{"compound": "α-cristobalite SiO₂(101) slab with single (Q3) silanols at a coverage of 4.9 nm⁻²", "system": "O atom (in C5H7HfO2; bonded to H and Hf; accepting an H bond from O, donating an H bond to O; one of 2 alike) of the adsorbed product of the step O-Hf(C5H5)(NMe2)(OH)* + H2O → O-Hf(C5H5)(OH)2* + HNMe2 (earlier: HfCp(NMe2)3 binds at O-H and loses NMe2 as HNMe2, then H2O replaces the grafted group's NMe2 with OH, releasing HNMe2), coverage 0.61 × 10¹⁴ cm⁻²", "method": "r²SCAN+rVV10", "remark": "the product may have lower forms", "bond length d(O-H) [Å]": 0.97, "bond length d(O-Hf) [Å]": 1.98, "H···acceptor distance of the hydrogen bond accepted from O [Å]": 1.84, "hydrogen-bond distance from the donated H to the O acceptor [Å]": 2.28, "vertical distance above the highest heavy atom of the adsorbate-free surface [Å]": 1.5}
{"compound": "amorphous Al₂O₃ surface at a coverage of 7.2 OH per nm²", "system": "surface O atom (bonded to H and Al, and to Al of the adsorbate; 0.1 Å below the adsorbate-free surface's top heavy atom) beside intact adsorbed AlMe3, coverage 0.90 × 10¹⁴ cm⁻²", "method": "r²SCAN+rVV10", "remark": "one small patch, and a learned potential made the glass; the surface is metastable, as it has a lower form; at best metastable, as a reacted form is lower; a bond of the surface opens", "bond length d(O-H) [Å]": 0.96, "bond length d(O-Al) [Å]": 1.80, "bond length between surface O and adsorbate Al [Å]": 1.90}
{"compound": "clean monoclinic ZrO₂(1̄11) slab", "system": "surface O atom (bonded to H and 2 Zr; 0.1 Å above the adsorbate-free surface's top heavy atom) beside reacted acetylacetone (enol) (split into C5H7O2 (on Zr) and H (on O)), coverage 0.75 × 10¹⁴ cm⁻²", "method": "r²SCAN+rVV10", "remark": "other products may be lower", "bond length d(O-H) [Å]": 0.97, "shortest O-Zr bond distance [Å]": 2.18, "length of the longest oxygen–zirconium bond [Å]": 2.22}
{"compound": "clean CoSi₂(111) with the surface stacking sequence Si/Co/Si", "system": "O atom (bonded to H and C; donating an H bond to O) of intact adsorbed acetylacetone (enol), coverage 0.91 × 10¹⁴ cm⁻²", "method": "r²SCAN+rVV10", "bond length d(O-H) [Å]": 1.01, "bond length d(O-C) [Å]": 1.30, "hydrogen-bond distance from the donated H to the O acceptor [Å]": 1.58, "vertical distance above the highest heavy atom of the adsorbate-free surface [Å]": 2.8}